Simulation summary

Compound  Space group  Case  Functional  Remark  Initial-state term of ΔE_B(Sn 3d) (reference: Sn on the Si site, defect charge 0) [eV]
diamond cubic Si  Fd-3m  Sn on Si's site next to Te on Si's site, charge 0, atom: Sn with 3 Si at 2.51 to 2.52 Å and 1 Te at 2.85 Å, part of the defect  r2SCAN ΔSCF  such values missed their lab check, which had only other elements; one k-point can split like atoms by about 0.3 eV  0.56